Compound  Functional  Remark  R(Rh-Br_LG) in the reactant, LG = leaving group [Å]  Total Wiberg-Mayer bond order to the dissociating ligand  Reciprocal of the compliance constant of the bond that breaks [N/m]  net Bader charge on the leaving group in the reactant [e]  non-ZPE-corrected dissociation energy to fragments in their unrelaxed geometries [kJ/mol]
gas-phase reaction RhBr3 → RhBr2 + Br  PBE0-D3(BJ)  a ground state's spin is unsure  2.287  0.92  244  -0.22  244